U2SmK3S6 [C2/m, no. 12] by r²SCAN+rVV10 → formation energy -1.91 eV/atom
Sr3Ir2O9 [R-3c] by r²SCAN → principal component of the electric field gradient at the strontium site -1.39 ×10²¹ V/m², quadrupole asymmetry parameter for strontium 0.97, magnitude of e²qQ/h at the Sr site 10.2 MHz, Sr NQR frequency ν_NQR (highest line) 1.57 MHz
trilithium niobate [I4/mmm, no. 139] by r²SCAN → formation energy -2.56 eV/atom
Rh2SrSiAs [I4mm, no. 107] by r²SCAN → CIELAB lightness L* 74, CIE 1976 a* coordinate 2, b* (CIELAB color) 3, CIELAB chroma 4
C6H6CuN8O4 [P2_1/c, no. 14] by HSE06 → computed min. direct gap 4.63 eV
Zr2MnCoIr2Al2 [P-4m2] by r²SCAN → spectral position of the reflectivity minimum 660 nm, dip reflectance 42 %
ZnAlPSe [R3m] by HSE06 → computed band gap 2.91 eV
GaCeKS4 [P2_1/m, no. 11] by r²SCAN+rVV10 → b-axis hole mass mh,b 0.26 m0, mh* along a 1.2 m0, out-of-plane hole effective mass (⊥ ab) 5.8 m0
SnB12H12 [C2/c, no. 15] by r²SCAN → mean Bader basin volume V_Bader of Sn 21.6 Å3, mean Bader basin volume V_Bader of B 6.6 Å3, mean Bader basin volume V_Bader of H 10.6 Å3
ruthenium tribromide [Pmmn, no. 59] by r²SCAN+rVV10 → b-axis hole mass mh,b 4.0 m0, mh* along a 4.4 m0, effective hole mass along the crystallographic c axis 4.5 m0
IrRhTi2As2 [Pm, no. 6] by r²SCAN shifted to the HSE06 gap → long-wavelength index of refraction 3.86, ε∞ 14.9, n at 589 nm 4.62, birefringence Δn at long wavelengths 0.002, birefringence at 589 nm 0.008, photon energy hν at the 1 per micron onset of direct absorption 2.17 eV
UCdCaF8 [I-4m2, no. 119] by r²SCAN+U → Cd 4d electron count per atom (filled states) 10, DOS-weighted average of E − E_VBM over occupied Cd 4d states -7.54 eV, U 6d electron count per atom (filled states) 1.1, DOS-weighted average of E − E_VBM over occupied U 6d states -5.46 eV, U 5f electron count per atom (filled states) 2.6, DOS-weighted average of E − E_VBM over occupied U 5f states -1.01 eV
Sn4IrRuCa2 [Amm2, no. 38] by r²SCAN → density of states at the Fermi level with spin-orbit coupling 0.44 per eV per atom
InK2Cl4F [P4/mmm, no. 123] by r²SCAN+rVV10 → me* 0.56 m0
Ga3La5Ca [P6_3/mcm, no. 193] by r²SCAN → intraband plasma frequency 2.34 eV, Fermi-surface rms average of vF 2.75 ×10⁵ m/s, resistivity–mean free path product (ρλ) 25.7 ×10⁻¹⁶ Ω m², ωp,min 1.96 eV, ωp,max 2.95 eV, product of resistivity and electron mean free path along the most favourable axis 15.1 ×10⁻¹⁶ Ω m²
C16H14IN3O2 [P1] by r²SCAN+rVV10 → N 2p electron count per atom (filled states) 3.1, DOS-weighted average of E − E_VBM over occupied N 2p states -4.91 eV, I 5p electron count per atom (filled states) 5.0, DOS-weighted average of E − E_VBM over occupied I 5p states -2.09 eV
AcCa2TlTe4 [P2/m, no. 10] by r²SCAN+rVV10 → mean Bader basin volume V_Bader of Tl 30.6 Å3, mean Bader basin volume V_Bader of Ca 15.2 Å3, mean Bader basin volume V_Bader of Ac 27.8 Å3, mean Bader basin volume V_Bader of Te 48.6 Å3
PuKBr6 [R-3, no. 148] by r²SCAN+rVV10 → cell volume per atom 35.6 Å^3/atom
Mg2K3Cl6F [I4/mmm, no. 139] by r²SCAN+rVV10 → K 3p electron count per atom (filled states) 6.0, DOS-weighted average of E − E_VBM over occupied K 3p states -11.27 eV, Cl 3p electron count per atom (filled states) 5.8, DOS-weighted average of E − E_VBM over occupied Cl 3p states -1.17 eV, F 2p electron count per atom (filled states) 5.8, DOS-weighted average of E − E_VBM over occupied F 2p states -2.91 eV
OsMnTl2O6 [Fm-3m, no. 225] by r²SCAN+U → total magnetic moment per atom 0.00 μB/atom
NpNa3F8 [I4/mmm, no. 139] by r²SCAN+U → local magnetic moment on Np 1.79 μB
MgNiSn [P4/nmm] by r²SCAN → ρ × λ (worst axis) 12.6 ×10⁻¹⁶ Ω m²
Zr4Sc [Imma, no. 74] by r²SCAN → Sc 3d PDOS at EF (states/eV/Sc atom) 0.54, Zr 4d PDOS at EF (states/eV/Zr atom) 0.81
ZrCdRbF7 [Cmcm, no. 63] by r²SCAN → mh* along a 14 m0, b-axis hole mass mh,b 16 m0
TlV2Cl6 [C2/m] by r²SCAN+U+rVV10 → occupied Cl 3p band center relative to the Fermi level -3.75 eV
GaAgCu [C2/m, no. 12] by r²SCAN → intraband plasma frequency 7.11 eV, Fermi-surface rms average of vF 10.9 ×10⁵ m/s, resistivity–mean free path product (ρλ) 11.0 ×10⁻¹⁶ Ω m², ωp,min 6.47 eV, ωp,max 8.15 eV, product of resistivity and electron mean free path along the most favourable axis 8.69 ×10⁻¹⁶ Ω m²
IrMg4Ca [Pmma, no. 51] by r²SCAN → shear modulus G 25.3 GPa, Young's modulus 63.9 GPa, Poisson's ratio 0.26, crystal density 3.95 g cm⁻³, B 44.7 GPa, Ranganathan–Ostoja-Starzewski anisotropy index 0.37
PdAg3F6 [Fmmm, no. 69] by r²SCAN shifted to the HSE06 gap → long-wavelength index of refraction 2.25, ε∞ 5.05, birefringence Δn at long wavelengths 1.064, birefringence at 589 nm 1.824, photon energy hν at the 1 per micron onset of direct absorption 1.91 eV, computed blueshift of the absorption onset from the bandgap 0.15 eV
TiLi3KO4 [P-1, no. 2] by r²SCAN → electron m* at 25° relative to [1−11] 18 m0, electron m* at 16° relative to [11−1] 30 m0
In2AgSbO6 [R3, no. 146] by r²SCAN → shear modulus G 46.7 GPa, Young's modulus 127 GPa, Poisson's ratio 0.35, crystal density 7.07 g cm⁻³, B 140 GPa, Ranganathan–Ostoja-Starzewski anisotropy index 0.45
Fr2KYAt6 [Fm-3m] by r²SCAN+rVV10 → mean Bader basin volume V_Bader of Fr 53.2 Å3, mean Bader basin volume V_Bader of K 20.2 Å3, mean Bader basin volume V_Bader of Y 16.2 Å3, mean Bader basin volume V_Bader of At 63.1 Å3
SrBaAsI [R3m, no. 160] by r²SCAN+rVV10 → effective hole mass parallel to the ab plane 2.9 m0, effective hole mass along the crystallographic c axis 6.5 m0